Simulation summary

formula & system & method & remark & Ru 3d5/2 BE shift from the substrate signal [eV] & Ru 3d5/2 XPS shift due to initial-state effects, measured from the substrate's own peak [eV] & final-state relaxation term in BE(Ru 3d5/2) − BE(substrate Ru 3d5/2) [eV] \\
\hline
bare RuAl(110) & surface Ru atom (bonded to 6 Al and 4 Ru, and to Cl of the adsorbate; 0.1 Å above the adsorbate-free surface's top heavy atom; one of 2 alike) beside intact adsorbed SiH2Cl2, coverage 1.00 per nm² & r2SCAN ΔSCF on r2SCAN+rVV10 geometries & its lab check passed, but had no case like this; at best metastable, as a reacted form is lower & 0.00 & 0.12 & -0.12 \\